Hg2MoO4·H2O (space group C2/c), no spin | r²SCAN+rVV10 | ΔHf -1.26 eV/atom